Crystal  Space group  Case  Method  Remark  E − E(Amm2) [meV atom⁻¹]
KYSn₂O₆  Fm3̄m  -  WC  doubtful: it includes the strain energy of another functional's geometry  171.3
tetragonal BaTiO₃  P4mm  -  DFT-PBE  doubtful: it includes the strain energy of another functional's geometry  2.14
MgZnO2  R-3m  -  DFT-PBEsol  -  3.07
KBiHf2O6  Fm-3m  -  MACE-MPA-0 (machine-learned potential)  -  140.1
Pb2SSe  P4/mmm  -  rSCAN  doubtful: it includes the strain energy of another functional's geometry  -30.99
Sr₂ZrSnO₆  I4/m  -  rigid-ion Morse (force field)  -  -12.60
KNbO3  Pm-3m  -  revPBE  -  17.77
BaSrZr₂O₆  P4/mmm  -  DFT (LDA)  doubtful: it includes the strain energy of another functional's geometry  0.12
SrZrO₃  R3m  -  MACE-MPA-0 (machine-learned potential)  -  0.69
BaCaZr₂O₆  Cmmm  -  DFT-PBE  -  4.87
NaLaZr₂O₆  Fm3̄m  -  r²SCAN+D3(BJ)-ATM  -  98.26
Pb₂ZrTiO₆  R3m  -  SevenNet-l3i5 (machine-learned potential)  -  0.04
cubic PbZrO₃  Pm3̄m  -  SevenNet-l3i5 (machine-learned potential)  -  50.18
Pb2HfTiO6  R3m  -  SevenNet-0 (machine-learned potential)  -  1.24
AuGa3  Fm-3m  -  PET-OMAD-S (machine-learned potential)  -  12.44
CsNbO₃  Pm3̄m  -  DFT-r2SCAN  doubtful: it includes the strain energy of another functional's geometry  123.4
Ge2SSe  R-3m  -  DFT (LDA)  doubtful: it includes the strain energy of another functional's geometry  -28.77
PtCu  Pm3̄m  -  PET-OMat-S (machine-learned potential)  -  -135.5
B2 CoFe  Pm3̄m  -  MEAM (force field)  -  -1.84
NaYZr₂O₆  Amm2  input geometry with Cm symmetry  optB88-vdW  -  0.00
Sr2ZrHfO6  P4mm  -  vdW-DF-C09  doubtful: it includes the strain energy of another functional's geometry  0.40
KLaHf₂O₆  Amm2  input geometry with Cm symmetry  MACE-MPA-0 (machine-learned potential)  -  0.00
K₂TaNbO₆  Fm3̄m  -  DFT (LDA)  doubtful: it includes the strain energy of another functional's geometry  -1.58
KAlZr₂O₆  Fm3̄m  -  TPSS  doubtful: it includes the strain energy of another functional's geometry  600.0
BaPbZr₂O₆  Cm  -  DFT-PBEsol  doubtful: it includes the strain energy of another functional's geometry  -0.09
Sr₂ZrTiO₆  I4/m  -  DFT-PBE  doubtful: it includes the strain energy of another functional's geometry  -20.40
cubic perovskite RbTaO₃  -  -  DFT-PBE  -  4.17
SrTiO₃  P4mm  -  PBE+U  doubtful: it includes the strain energy of another functional's geometry  0.27